First-principles data

Within DFT-LDA, Ga2InAl2P3As2 in Cm, No. 8 (remark: doubtful: it includes the strain energy of another functional's geometry) is found to have a mixing enthalpy with respect to Cm In3Ga2P3As2 and Cm Al3Ga2P3As2 of 3.707 meV atom⁻¹.
the (11-20) GaInNAs surface in P3m1, No. 156 (5.6 Å slab) was studied in GGA-PBE, where its computed minimum direct band gap equals 0.794 eV.
Within GGA-PBE, the (110) MoW surface in P4/mmm, No. 123 (4.5 Å slab) is found to have a work function of 4.5 eV.
Within r²SCAN, a neutral As-on-Ga antisite defect (site 3 of 5) in AlGa5As6 in P1, No. 1 (24-atom cell, μi = μi(pure element)) (remark: doubtful: it includes the strain energy of another functional's geometry) is found to have a defect formation enthalpy ΔHf of 2.4 eV.
Within HSE06@PBE, the (110) vacancy-ordered double perovskite SnCs2Cl6 surface (14.6 Å slab) is found to have an electron affinity (EA) of 4.2 eV.
A Bi atom occupying a Se lattice site (next to 3 Mo) in WMoS3Se in P3m1, No. 156 (1 of 6 replaced) was studied in PET-OMat-S+D3(BJ) (machine-learned potential), where its substitution energy equals 1.6 eV.
SnSi5C6 in P3m1 was studied in GGA-PBE, where its G_VRH equals 155.5 GPa, its Young's modulus E in the Hill approximation equals 367.1 GPa, its C11 equals 417.9 GPa and its C12 equals 94.91 GPa.
Within rev-vdW-DF2, a freestanding sheet of alpha-PbO in P4/nmm, No. 129 (thickness of 4 layers) is found to have an electron affinity (EA) of 2.9 eV.
the (100) Ni2CoSi6 surface in Immm, No. 71 (7.6 Å slab) was studied in DFT-LDA (remark: doubtful: it includes the strain energy of another functional's geometry), where its specific surface energy equals 1.8 J m⁻².
Mn substituting for Ga (site 1 of 4) in InGa2N3 in P3m1 (1 in 12) was studied in GGA-PBE (remark: doubtful: it includes the strain energy of another functional's geometry), where its substitution energy equals 1.2 eV.
Within EAM (force field), the (0001) hcp Cu surface in P63/mmc, No. 194 (8.2 Å slab) is found to have a specific surface energy of 1.2 J m⁻². In the lab, Cu (Fm-3m) shows a mean surface energy of 1.75 J/m² (in ultra high vacuum or helium).
Ge substituting for Ga (next to 1 Ga and 3 S) in InGa3Se2S2 in P3m1 (8.33% Ge) was studied in PBE+D3(BJ), where its a-axis lattice constant equals 3.768 Å, its lattice parameter c equals 15.95 Å, its average nearest-neighbor distance at the 4-coordinate dopant site equals 2.468 Å and its relative variation of the volume per atom equals 1.151 %.
1T-SnS2 was studied in PBE+D3(BJ), where its average volume per atom equals 23 Å3/atom.
The (110) surface of chalcopyrite CuInSe2 in I-42d (8.3 Å film) was studied in GGA-PBE, where its electron affinity (EA) equals 4.4 eV. Measurements on CuInSe2 (chalcopyrite, I-42d) find an electron affinity of 4.58 eV (300 K).
the (11-20) GaInAs2 surface in P3m1, No. 156 (8.3 Å slab) was studied in r²SCAN, where its specific surface energy equals 0.5 J m⁻².
Within GGA-PBEsol, a Pt atom occupying an Ir lattice site in A15 IrMo3 (dopant: Pt, 25%) is found to have an average DOS within approximately ±0.4 eV of the Fermi level of 1.063 states/eV per atom.
Within GGA-PBE, Al2Ga3As3P2 in Cm, No. 8 is found to have a me* of 0.08 m₀.
Within GGA-PBE, the (001) surface of MoFe2B4 in Immm (18.9 Å film) is found to have a mean nearest-neighbour distance of 1.948 Å, a geometric slab thickness excluding atomic radii of 17.21 Å and a min. internuclear distance of 1.785 Å.
Al4TaTi in Amm2, No. 38 was studied in DFT-LDA, where its a-axis lattice constant equals 3.936 Å, its lattice parameter b equals 3.870 Å, its lattice parameter c equals 12.07 Å, its calculated density equals 6.082 g/cm^3, its mean nearest-neighbour distance equals 2.686 Å and its min. internuclear distance equals 2.675 Å.
the (100) GeSi2C2Sn surface in I-4m2, No. 119 (5.3 Å slab) was studied in r²SCAN, where its average DOS within approximately ±0.2 eV of the Fermi level equals 0.430 states/eV per atom.
Within GGA-PBEsol, a Hf atom occupying a Ti lattice site in TiO2 in I4/m, No. 87 (1 of 12 replaced) (remark: doubtful) is found to have a substitution energy of -0.8 eV.
Within DFT-LDA, a neutral vacant Ge site (site 2 of 2) in Si3CGe2 in P3m1, No. 156 (24-atom host supercell) is found to have an average DOS within approximately ±0.4 eV of the Fermi level of 0.248 states/eV per atom.
Zn4CaSrP4 in C2/m, No. 12 was studied in HSE06+D3(BJ), where its computed band gap equals 1.5 eV.
the (100) PtCoGeSi surface in Pmn21, No. 31 (5.2 Å slab) was studied in r²SCAN, where its mean nearest-neighbour distance equals 2.296 Å, its geometric slab thickness excluding atomic radii equals 3.495 Å and its min. internuclear distance equals 2.220 Å.